DFT results

HSE predicts that a (001)-oriented InCo$_8$ surface (I4/mmm, #139) (7.1 Å thick film) (remark: doubtful: the cells may be in different spin or electronic states, so their differences needn't come from the stated change) has a density of states within about 0.2 eV of the Fermi level of 0.241 states/eV per atom, a spin polarisation near the Fermi level of 22.53 % and a largest spin moment on one atom of 2.022 μB.

r2SCAN+rVV10 gives the (100) surface of CsNaSb (I4/mmm) (10.9 Å film) a density of states within about 0.2 eV of the Fermi level of 0.675 states/eV per atom.

r²SCAN gives the (101) surface of Lu2BiO2 (I4/mmm) (3.6 Å film) a density of states within about 0.2 eV of the Fermi level of 0.319 states/eV per atom.

r2SCAN-L predicts that Ta2NbRu (Fm-3m) has a density of states within about 0.2 eV of the Fermi level of 0.660 states/eV per atom and a mean Fermi velocity of 4.795 10⁵ m/s.

MS1 predicts that Ni$_3$Si$_4$ (C2/m, #12) has a density of states within about 0.2 eV of the Fermi level of 0.323 states/eV per atom.

r²SCAN predicts that a slab model of the (100) surface of PdMgCa (thickness ≈ 14 Å) has a density of states within about 0.2 eV of the Fermi level of 0.389 states/eV per atom.

GGA-PBEsol predicts that In$_5$Cu$_2$Sr (C2/m, #12) has a density of states within about 0.2 eV of the Fermi level of 0.307 states/eV per atom.

DFT-LDA predicts that an ultrathin sheet of NiIrSe$_4$ (C2/m, #12) (3 monolayers) has a density of states within about 0.2 eV of the Fermi level of 0.563 states/eV per atom.

HSE12 gives a (110)-oriented Zn$_2$PdTa surface (P4/mmm, #123) (8.1 Å thick film) a density of states within about 0.2 eV of the Fermi level of 0.412 states/eV per atom.

HISS gives a (010)-oriented Hf$_4$O surface (Fdd2, #43) (13.9 Å thick film) a density of states within about 0.2 eV of the Fermi level of 0.528 states/eV per atom.

HSE predicts that a (110)-oriented NiSc$_2$La surface (P4/mmm, #123) (4.6 Å thick film) has a density of states within about 0.2 eV of the Fermi level of 0.805 states/eV per atom.

optB86b-vdW predicts that full-Heusler SnNi$_2$Hf has a density of states within about 0.2 eV of the Fermi level of 0.525 states/eV per atom and a mean Fermi velocity of 4.035 10⁵ m/s.

r²SCAN gives a (10$\bar{1}$0)-oriented AlMn$_2$O$_6$ surface (P$\bar{3}$1m, #162) (4.1 Å thick film) a density of states within about 0.2 eV of the Fermi level of 0.373 states/eV per atom, a spin polarisation near the Fermi level of 100 % and a largest spin moment on one atom of 2.561 μB.

GGA-PBEsol predicts that a (100)-oriented ZrHf$_2$Sc$_8$ surface (P$\bar{1}$, #2) (15.8 Å thick film) has a density of states within about 0.2 eV of the Fermi level of 1.679 states/eV per atom.

HSE predicts that the (010) surface of ScTa2Ru (Immm) (9.0 Å film) has a density of states within about 0.2 eV of the Fermi level of 0.662 states/eV per atom.

GGA-PBEsol gives Al$_2$CuCo$_3$ (P4mm, #99) a density of states within about 0.2 eV of the Fermi level of 0.689 states/eV per atom, a spin polarisation near the Fermi level of -31.84 %, a shear modulus (Hill average) of 86.92 GPa, a Young's modulus (Hill average) of 225.2 GPa, an elastic constant C11 of 254.2 GPa and an elastic constant C12 of 137.6 GPa.

GGA-PBEsol predicts that a (10$\bar{1}$0)-oriented W$_6$Ta surface (R$\bar{3}$, #148) (10.3 Å thick film) has a density of states within about 0.2 eV of the Fermi level of 0.702 states/eV per atom.

optB88-vdW predicts that Ga$_4$Rh (P$\bar{4}$2$_1$c, #114) has a density of states within about 0.2 eV of the Fermi level of 0.286 states/eV per atom.

r²SCAN gives a (100)-oriented Ru$_3$W surface (I4/mmm, #139) (9.5 Å thick film) a density of states within about 0.2 eV of the Fermi level of 1.012 states/eV per atom.

HSE gives a (110)-oriented In$_4$RhSc$_5$ surface (P4/mmm, #123) (8.9 Å thick film) (remark: doubtful) a density of states within about 0.2 eV of the Fermi level of 0.448 states/eV per atom and a spin polarisation near the Fermi level of -3.69 %.

GGA-PBEsol gives the (010) surface of PdCu5Zn6 (Cmmm) (5.7 Å film) a density of states within about 0.2 eV of the Fermi level of 0.343 states/eV per atom.

optB88-vdW predicts that a (10$\bar{1}$0)-oriented NbZr$_2$CN$_2$ surface (P$\bar{3}$m1, #164) (11.1 Å thick film) has a density of states within about 0.2 eV of the Fermi level of 0.419 states/eV per atom.

GGA-PBEsol gives a (101)-oriented Co$_2$PrB$_2$ surface (I4/mmm, #139) (13.2 Å thick film) a density of states within about 0.2 eV of the Fermi level of 1.545 states/eV per atom, a spin polarisation near the Fermi level of 66.57 % and a largest spin moment on one atom of 2.016 μB.

WC gives the (11-20) surface of Sr2NiCu3Si2 (P3m1) (6.1 Å film) a density of states within about 0.2 eV of the Fermi level of 0.679 states/eV per atom.

MS-PBEl predicts that the (010) surface of AuAsTe (P-1) (10.7 Å film) has a density of states within about 0.2 eV of the Fermi level of 0.315 states/eV per atom.

vdW-DF-cx gives a (101)-oriented AuPtW surface (P4/nmm, #129) (8.1 Å thick film) a density of states within about 0.2 eV of the Fermi level of 0.634 states/eV per atom.

HSE predicts that the (10-10) surface of HfPd3Al2 (P-3m1) (3.8 Å film) has a density of states within about 0.2 eV of the Fermi level of 0.547 states/eV per atom.

r²SCAN predicts that a (100)-oriented Mn$_2$YGe$_2$ surface (I4/mmm, #139) (3.9 Å thick film) has a density of states within about 0.2 eV of the Fermi level of 0.418 states/eV per atom, a spin polarisation near the Fermi level of 9.19 % and a largest spin moment on one atom of 4.042 μB.

TM predicts that a (110)-oriented ordered Hf$_{0.2}$Ti$_{0.8}$N surface (I4/mmm, #139) (6.4 Å thick film) has a density of states within about 0.2 eV of the Fermi level of 0.416 states/eV per atom.

HSE gives a (0001)-oriented Pd$_3$Pt$_3$Rh surface (R$\bar{3}$, #148) (9.0 Å thick film) a density of states within about 0.2 eV of the Fermi level of 1.290 states/eV per atom.

DFT-LDA predicts that a (100)-oriented GaTi$_3$N surface (P4/mbm, #127) (11.3 Å thick film) has a density of states within about 0.2 eV of the Fermi level of 0.990 states/eV per atom.

r2SCAN+SOC predicts that a (110)-oriented InZnLa$_2$ surface (P4/mmm, #123) (8.0 Å thick film) has a density of states within about 0.2 eV of the Fermi level of 0.964 states/eV per atom.